Relaxed structures from a DFT study of As on N's site at the perfect basal screw dislocation in GaN (P63mc)

They can include metastable forms and reference structures, such as a clean host or a free molecule. Learned potentials proposed many of the starting structures, and made any amorphous part.

The defect in the dipole's cell (AsGa288N287), relaxed in r2SCAN:
576
Lattice="16.6421 -15.5336 1.5917 16.5744 15.5336 -1.592 0 0 12.7345" pbc="T T T"
N 23.267 7.445 -0.691
Ga 10.37 8.07 -0.629
N 12.211 7.445 -0.471
Ga 21.431 8.095 -0.52
N 21.436 10.047 -0.495
Ga 12.216 10.669 -0.48
N 21.415 4.905 -0.418
Ga 12.221 5.496 -0.417
N 17.738 7.461 -0.409
Ga 15.897 8.093 -0.397
N 15.902 10.042 -0.396
Ga 17.739 10.683 -0.393
Ga 21.364 2.969 -0.278
N 15.903 4.866 -0.317
Ga 17.738 5.512 -0.329
N 17.739 12.632 -0.316
Ga 15.901 13.267 -0.287
N 12.203 2.261 -0.187
Ga 15.89 2.916 -0.151
N 17.723 2.277 -0.146
N 15.92 -0.317 0.13
N 21.35 -0.325 0.112
Ga 17.748 0.328 0.102
Ga 12.238 0.317 0.177
N 3.865 2.273 0.212
Ga 29.755 2.922 0.202
N 17.764 -2.902 0.315
Ga 15.925 -2.267 0.292
N 12.244 -2.917 0.386
Ga 21.449 -2.282 0.388
N 10.428 -0.325 0.376
N 26.005 2.267 0.355
Ga 10.412 -2.268 0.53
Ga 23.284 -4.912 0.618
N 23.258 -2.98 0.573
Ga 7.611 2.9 0.561
N 7.614 4.849 0.611
Ga 26.045 5.495 0.624
N 10.403 -5.496 0.651
N 27.022 -5.516 0.936
Ga 6.7 -4.846 0.937
Ga 24.2 8.089 0.88
N 6.691 -2.892 0.965
Ga 24.201 2.88 1.023
N 24.216 4.844 0.973
Ga 9.444 5.484 0.966
N 9.434 7.438 0.955
Ga 27.034 -2.251 1.103
N 20.498 7.474 1.088
Ga 13.136 8.084 1.128
N 13.14 10.032 1.119
Ga 20.505 10.68 1.114
N 28.868 -2.921 1.219
Ga 4.856 -2.271 1.177
N 9.393 2.246 1.242
N 13.147 4.857 1.198
Ga 20.494 5.53 1.183
N 14.976 7.453 1.194
Ga 18.659 8.101 1.176
N 18.664 10.05 1.189
Ga 14.978 10.676 1.199
N 27.17 -0.31 1.276
Ga 6.647 0.349 1.319
N 18.662 4.875 1.268
Ga 14.981 5.503 1.262
N 14.983 12.625 1.29
Ga 18.662 13.267 1.284
N 4.842 -0.32 1.395
Ga 28.943 0.329 1.431
N 20.481 2.285 1.37
Ga 13.134 2.91 1.395
Ga 18.648 2.923 1.423
N 32.552 -0.316 1.471
Ga 1.161 0.328 1.49
N 14.967 2.271 1.455
N 15.013 -13.259 1.733
N 18.688 -0.309 1.717
Ga 14.994 0.322 1.704
Ga 20.522 0.344 1.721
Ga 18.684 -12.614 1.757
N 13.172 -0.323 1.783
As 24.349 -0.273 1.796
N 28.836 2.278 1.792
Ga 4.797 2.922 1.843
N 18.697 -10.665 1.914
Ga 15.02 -10.027 1.923
N 15.005 -2.908 1.9
Ga 18.692 -2.261 1.897
Ga 27.007 2.938 1.936
N 13.185 -10.666 1.988
Ga 20.534 -10.031 2
N 15.01 -8.077 1.992
Ga 18.694 -7.44 2.006
N 18.695 -5.489 1.993
Ga 15.008 -4.857 1.989
N 20.532 -2.899 1.997
Ga 13.168 -2.272 1.95
Ga 9.445 0.317 1.958
N 6.593 2.24 2.026
N 20.529 -8.086 2.093
Ga 13.17 -7.443 2.059
N 13.171 -5.496 2.072
Ga 20.536 -4.858 2.063
N 9.462 -8.086 2.232
N 9.462 -2.905 2.163
Ga 24.247 -2.535 2.231
N 27.003 4.873 2.174
Ga 6.664 5.483 2.193
Ga 24.236 -7.461 2.299
N 24.242 -5.501 2.265
Ga 9.471 -4.854 2.256
N 7.633 -5.49 2.506
Ga 26.112 -4.913 2.533
Ga 7.64 -2.256 2.546
N 23.27 7.447 2.493
N 26.116 -2.979 2.641
N 10.389 4.847 2.598
Ga 23.275 5.49 2.577
Ga 10.371 8.064 2.569
N 12.213 7.442 2.714
Ga 21.433 8.096 2.666
N 21.437 10.048 2.69
Ga 12.217 10.663 2.708
N 3.924 -2.901 2.769
Ga 29.788 -2.271 2.841
N 7.688 -0.313 2.76
N 23.196 2.301 2.79
Ga 10.377 2.904 2.831
N 21.424 4.897 2.77
Ga 12.222 5.494 2.767
N 17.737 7.461 2.774
Ga 15.897 8.092 2.786
N 15.901 10.041 2.789
Ga 17.739 10.682 2.791
Ga 21.396 2.949 2.934
N 15.903 4.866 2.867
Ga 17.738 5.511 2.854
N 17.739 12.632 2.869
Ga 15.901 13.266 2.899
N 29.822 -0.32 3.033
Ga 3.907 0.338 3.036
Ga 26.282 0.425 2.961
N 12.203 2.261 2.996
N 17.722 2.277 3.036
Ga 15.89 2.916 3.03
N 2.085 -0.316 3.057
Ga 31.639 0.326 3.088
N 17.765 -13.259 3.328
Ga 15.935 -12.615 3.339
N 15.923 -0.317 3.311
Ga 17.75 0.33 3.281
N 21.411 -0.312 3.403
Ga 12.237 0.317 3.36
N 3.865 2.273 3.395
Ga 29.76 2.922 3.394
N 15.941 -10.666 3.502
Ga 17.776 -10.025 3.511
N 17.766 -2.902 3.495
Ga 15.927 -2.267 3.474
N 21.464 -10.662 3.593
Ga 12.262 -10.023 3.604
N 17.771 -8.076 3.591
Ga 15.932 -7.44 3.583
N 15.932 -5.491 3.582
Ga 17.77 -4.853 3.575
N 12.244 -2.917 3.568
Ga 21.464 -2.269 3.593
N 10.428 -0.324 3.558
Ga 23.19 0.415 3.64
N 26.072 2.317 3.575
N 12.243 -8.075 3.659
Ga 21.458 -7.458 3.698
N 21.455 -5.509 3.673
Ga 12.243 -4.863 3.669
Ga 10.412 -2.268 3.713
Ga 7.61 2.9 3.745
Ga 10.401 -7.446 3.808
N 10.404 -5.495 3.834
N 23.28 -2.958 3.84
N 7.613 4.848 3.795
Ga 26.068 5.504 3.815
N 23.301 -8.096 3.872
Ga 23.296 -4.905 3.858
N 27.025 -5.525 4.148
Ga 6.701 -4.846 4.121
N 6.691 -2.892 4.148
N 9.433 7.43 4.144
Ga 24.204 8.088 4.063
Ga 24.255 2.942 4.213
N 24.237 4.882 4.165
Ga 9.444 5.48 4.152
Ga 27.03 -2.282 4.274
N 20.499 7.469 4.273
Ga 13.135 8.085 4.314
N 13.141 10.033 4.306
Ga 20.505 10.681 4.298
N 28.864 -2.921 4.407
Ga 4.856 -2.271 4.361
N 9.393 2.246 4.426
N 13.146 4.858 4.383
Ga 14.98 5.504 4.446
Ga 20.497 5.522 4.366
N 14.976 7.454 4.378
Ga 18.659 8.099 4.36
N 18.664 10.048 4.373
Ga 14.978 10.675 4.384
N 27.102 -0.332 4.512
Ga 6.646 0.348 4.503
N 18.661 4.878 4.452
N 14.98 12.624 4.475
Ga 18.661 13.268 4.469
N 4.841 -0.321 4.579
N 14.965 2.271 4.636
N 20.456 2.281 4.56
Ga 13.132 2.911 4.578
Ga 18.636 2.928 4.609
N 32.553 -0.318 4.664
Ga 1.162 0.329 4.677
Ga 28.907 0.323 4.653
N 15.018 -13.259 4.92
Ga 18.684 -12.613 4.941
N 18.655 -0.318 4.908
Ga 14.993 0.322 4.884
Ga 20.466 0.344 4.93
N 13.17 -0.323 4.965
N 28.844 2.27 4.985
Ga 4.797 2.922 5.027
N 18.698 -10.663 5.097
Ga 15.021 -10.027 5.108
N 15.005 -2.908 5.081
Ga 13.168 -2.271 5.133
Ga 18.684 -2.268 5.081
Ga 9.444 0.318 5.141
N 13.185 -10.664 5.176
Ga 20.535 -10.027 5.184
N 15.01 -8.077 5.175
Ga 13.171 -7.442 5.244
Ga 18.694 -7.44 5.19
N 18.693 -5.49 5.177
Ga 15.008 -4.857 5.172
Ga 20.532 -4.858 5.248
N 20.522 -2.905 5.18
N 24.296 -0.321 5.24
N 6.592 2.24 5.21
Ga 27.026 2.936 5.164
N 20.531 -8.08 5.278
N 13.171 -5.495 5.256
N 9.462 -2.905 5.346
N 9.47 -8.08 5.417
Ga 9.472 -4.855 5.439
Ga 24.248 -2.269 5.417
N 27.01 4.873 5.375
Ga 6.663 5.482 5.378
Ga 24.239 -7.466 5.491
N 24.248 -5.515 5.462
N 7.635 -5.49 5.69
Ga 26.082 -4.867 5.715
Ga 7.641 -2.256 5.729
N 23.268 7.454 5.678
Ga 10.366 8.08 5.748
N 26.071 -2.913 5.817
N 10.389 4.847 5.783
Ga 23.273 5.503 5.762
Ga 21.431 8.098 5.849
N 7.688 -0.313 5.943
N 23.198 2.233 5.913
N 12.207 7.449 5.897
N 21.436 10.049 5.873
Ga 12.21 10.668 5.891
N 3.924 -2.901 5.953
Ga 29.786 -2.275 6.029
Ga 10.376 2.905 6.016
N 21.432 4.881 5.951
Ga 12.218 5.499 5.951
Ga 17.735 5.513 6.038
N 17.736 7.462 5.958
Ga 15.896 8.093 5.971
N 15.901 10.042 5.974
Ga 17.739 10.681 5.975
Ga 26.056 0.324 6.074
Ga 21.402 2.929 6.103
N 15.9 4.867 6.051
N 17.738 12.631 6.052
Ga 15.899 13.266 6.084
N 2.085 -0.317 6.243
N 29.812 -0.327 6.224
Ga 3.907 0.338 6.221
N 12.202 2.261 6.18
N 17.712 2.277 6.22
Ga 15.883 2.918 6.215
Ga 31.63 0.323 6.276
N 17.767 -13.259 6.513
Ga 15.937 -12.616 6.526
N 15.909 -0.318 6.496
Ga 12.235 0.317 6.542
Ga 17.731 0.331 6.468
N 21.432 -0.321 6.553
N 3.865 2.272 6.579
Ga 29.764 2.917 6.585
N 15.942 -10.667 6.687
Ga 17.777 -10.026 6.695
N 17.759 -2.906 6.678
Ga 15.921 -2.268 6.658
N 10.426 -0.325 6.741
Ga 23.245 0.34 6.667
N 26.009 2.257 6.727
N 21.464 -10.662 6.776
Ga 12.266 -10.022 6.794
N 12.245 -8.075 6.844
N 17.771 -8.077 6.775
Ga 15.932 -7.441 6.767
N 15.93 -5.493 6.766
Ga 17.768 -4.855 6.759
N 12.243 -2.917 6.751
Ga 21.453 -2.276 6.773
Ga 21.464 -7.448 6.882
N 21.466 -5.496 6.855
Ga 12.243 -4.863 6.853
Ga 10.411 -2.268 6.896
Ga 7.611 2.899 6.929
Ga 10.402 -7.444 6.996
N 10.404 -5.494 7.019
Ga 23.305 -4.857 7.022
N 23.289 -2.904 6.99
N 7.615 4.848 6.978
Ga 26.055 5.5 7
N 23.3 -8.099 7.058
Ga 24.203 8.094 7.248
N 27.013 -5.501 7.321
Ga 6.702 -4.846 7.304
N 6.692 -2.892 7.332
N 24.221 4.858 7.338
Ga 9.444 5.488 7.334
N 9.431 7.44 7.325
Ga 24.216 2.909 7.376
Ga 4.857 -2.271 7.544
Ga 27.021 -2.266 7.457
Ga 20.498 5.517 7.543
N 20.499 7.465 7.453
Ga 13.133 8.088 7.497
Ga 18.66 8.098 7.543
N 13.137 10.036 7.488
Ga 20.505 10.683 7.481
N 28.853 -2.918 7.59
N 27.043 -0.322 7.646
N 9.393 2.245 7.61
N 13.144 4.86 7.566
N 18.66 4.876 7.634
Ga 14.977 5.506 7.629
N 14.973 7.455 7.561
N 18.666 10.047 7.556
Ga 14.975 10.677 7.567
Ga 6.648 0.349 7.686
N 20.457 2.277 7.731
N 14.974 12.626 7.658
Ga 18.663 13.268 7.651
N 4.844 -0.32 7.762
N 32.549 -0.319 7.848
Ga 28.855 0.32 7.817
N 14.959 2.272 7.82
Ga 13.129 2.913 7.762
Ga 18.635 2.926 7.786
Ga 1.158 0.328 7.861
N 15.019 -13.262 8.107
Ga 18.685 -12.613 8.126
N 13.163 -0.324 8.149
N 18.66 -0.317 8.078
Ga 14.982 0.323 8.068
Ga 20.48 0.339 8.082
N 28.818 2.267 8.159
Ga 4.798 2.922 8.209
N 18.699 -10.663 8.281
Ga 15.022 -10.028 8.294
N 15.001 -2.91 8.265
Ga 13.164 -2.272 8.317
Ga 18.68 -2.269 8.261
N 24.298 -0.32 8.329
Ga 9.445 0.317 8.326
Ga 26.988 2.908 8.325
N 13.188 -10.669 8.363
Ga 20.535 -10.025 8.366
N 15.01 -8.079 8.36
Ga 13.17 -7.443 8.43
Ga 18.693 -7.442 8.373
N 13.169 -5.496 8.44
N 18.692 -5.493 8.359
Ga 15.006 -4.859 8.356
Ga 20.532 -4.86 8.429
N 20.515 -2.909 8.36
N 6.593 2.24 8.394
N 20.532 -8.078 8.458
N 9.463 -2.904 8.53
N 26.997 4.854 8.549
N 9.464 -8.082 8.601
N 24.242 -5.5 8.633
Ga 9.473 -4.853 8.623
Ga 24.241 -2.263 8.59
Ga 6.663 5.481 8.558
Ga 24.235 -7.454 8.668
N 7.635 -5.487 8.874
Ga 26.077 -4.856 8.898
Ga 7.641 -2.256 8.913
Ga 23.268 5.5 8.938
N 23.267 7.452 8.858
Ga 10.365 8.086 8.93
N 26.064 -2.904 9.002
N 10.389 4.846 8.964
Ga 21.43 8.098 9.029
N 3.925 -2.9 9.136
N 7.689 -0.313 9.127
N 23.191 2.248 9.076
N 21.426 4.882 9.134
Ga 12.218 5.5 9.134
N 12.205 7.451 9.081
N 17.736 7.462 9.141
N 21.436 10.049 9.055
Ga 12.209 10.671 9.075
Ga 29.777 -2.27 9.21
Ga 26.039 0.315 9.249
Ga 10.377 2.904 9.199
N 15.9 4.868 9.233
Ga 17.734 5.513 9.219
Ga 15.896 8.094 9.153
N 15.902 10.042 9.154
Ga 17.74 10.682 9.157
N 17.739 12.631 9.234
Ga 21.393 2.932 9.278
Ga 15.902 13.266 9.263
N 2.089 -0.317 9.422
N 29.787 -0.321 9.389
Ga 3.91 0.338 9.403
N 12.202 2.262 9.365
N 17.71 2.277 9.398
Ga 15.881 2.919 9.396
Ga 31.613 0.322 9.452
Ga 17.722 0.329 9.637
N 17.766 -13.26 9.697
Ga 15.936 -12.618 9.712
N 15.903 -0.32 9.674
N 21.411 -0.321 9.709
Ga 12.236 0.317 9.729
Ga 23.225 0.343 9.73
Ga 15.919 -2.269 9.84
N 3.866 2.273 9.763
Ga 29.747 2.913 9.761
N 15.942 -10.668 9.872
Ga 17.776 -10.026 9.879
N 15.928 -5.494 9.949
Ga 17.766 -4.857 9.94
N 12.243 -2.917 9.937
N 17.755 -2.908 9.859
Ga 21.447 -2.276 9.949
N 10.427 -0.325 9.927
N 25.997 2.252 9.905
N 21.464 -10.663 9.958
Ga 12.255 -10.032 9.975
N 12.24 -8.081 10.027
N 17.77 -8.078 9.958
Ga 15.93 -7.442 9.951
N 21.463 -5.5 10.038
Ga 12.243 -4.863 10.038
Ga 21.463 -7.451 10.064
Ga 10.412 -2.268 10.081
Ga 7.61 2.899 10.112
N 23.299 -8.101 10.235
Ga 10.4 -7.445 10.179
N 10.404 -5.495 10.202
Ga 23.302 -4.856 10.197
N 23.28 -2.905 10.16
N 7.613 4.848 10.161
Ga 26.053 5.499 10.177
Ga 24.201 8.088 10.431
N 27.011 -5.495 10.503
Ga 6.701 -4.845 10.488
N 6.692 -2.891 10.516
Ga 24.211 2.925 10.535
N 24.219 4.869 10.514
Ga 9.445 5.482 10.516
N 9.433 7.431 10.504
Ga 27.015 -2.263 10.646
N 20.498 7.471 10.635
Ga 4.856 -2.271 10.728
N 13.146 4.859 10.748
Ga 20.492 5.526 10.722
N 14.976 7.454 10.745
Ga 13.136 8.087 10.679
Ga 18.658 8.1 10.726
N 13.142 10.035 10.668
N 18.664 10.049 10.74
Ga 14.979 10.676 10.749
Ga 20.505 10.681 10.665
N 28.851 -2.915 10.775
N 27.033 -0.319 10.834
N 9.393 2.246 10.794
N 18.657 4.878 10.815
Ga 14.98 5.504 10.813
N 14.983 12.624 10.839
Ga 18.662 13.268 10.834
N 4.843 -0.32 10.946
Ga 6.648 0.349 10.87
N 20.449 2.281 10.909
Ga 13.133 2.912 10.946
N 32.556 -0.318 11.015
Ga 1.163 0.328 11.037
Ga 28.851 0.319 10.999
N 14.966 2.271 11.006
Ga 18.627 2.929 10.965
N 18.632 -0.322 11.248
Ga 20.433 0.339 11.228
N 15.007 -13.262 11.287
Ga 18.686 -12.613 11.309
N 13.17 -0.323 11.335
Ga 14.992 0.322 11.256
N 28.813 2.267 11.343
Ga 18.675 -2.272 11.441
N 24.256 -0.3 11.387
Ga 4.798 2.922 11.393
N 13.182 -10.672 11.543
N 18.699 -10.664 11.465
Ga 15.017 -10.029 11.476
Ga 20.535 -10.029 11.548
N 15.008 -8.079 11.543
N 18.687 -5.493 11.542
Ga 15.007 -4.858 11.54
N 15.004 -2.909 11.451
N 20.51 -2.914 11.537
Ga 13.167 -2.271 11.502
Ga 9.445 0.318 11.51
Ga 26.982 2.911 11.499
N 20.529 -8.083 11.639
Ga 13.168 -7.445 11.612
Ga 18.692 -7.443 11.556
N 13.17 -5.497 11.624
Ga 20.527 -4.865 11.609
N 6.593 2.24 11.578
N 9.462 -2.905 11.715
N 26.994 4.857 11.728
Ga 6.664 5.483 11.743
N 9.465 -8.083 11.783
Ga 24.239 -7.468 11.844
N 24.248 -5.519 11.8
Ga 9.471 -4.855 11.807
Ga 24.224 -2.245 11.764
N 7.634 -5.491 12.058
Ga 26.073 -4.849 12.082
Ga 7.641 -2.256 12.098
N 10.389 4.847 12.149
Ga 23.27 5.489 12.127
N 26.054 -2.891 12.193
N 23.177 2.339 12.224
N 3.924 -2.901 12.319
N 7.689 -0.313 12.311
Ga 29.788 -2.27 12.39
Ga 10.377 2.904 12.383
N 29.831 -0.321 12.546
Ga 26.051 0.324 12.456
N 2.086 -0.316 12.606
Ga 3.908 0.338 12.587
Ga 31.641 0.327 12.622
Ga 23.077 0.46 12.657
N 17.764 -13.26 12.878
Ga 15.934 -12.615 12.889
N 15.941 -10.667 13.053
N 21.464 -10.661 13.143
Ga 17.776 -10.026 13.062
N 17.771 -8.077 13.143
Ga 15.932 -7.441 13.134
N 15.932 -5.492 13.134
Ga 17.77 -4.854 13.127
Ga 12.252 -10.03 13.156
N 12.239 -8.08 13.211
Ga 21.454 -7.464 13.247
N 21.444 -5.519 13.22
Ga 12.243 -4.864 13.22
N 23.3 -8.097 13.419
Ga 10.398 -7.447 13.362
